- the reaction Ti(N(CH3)2)2Cl2* → Ti(N(CH3)2)2Cl* + Cl* on N/Ti-terminated TiN(100): optB88-vdW//rev-vdW-DF2 (remark: this method puts whole depositions too far uphill) surface reaction energy ΔE, each adsorbate in its own cell 0.94 eV